Calculated properties

Task: estimate the r2SCAN result for Co on the Fe site (Co_Fe) in cubic Nb₆FeSn (Pm3̄) (1-in-4 replacement) (remark: doubtful).
Answer: net spin moment of the cell 6.032 μB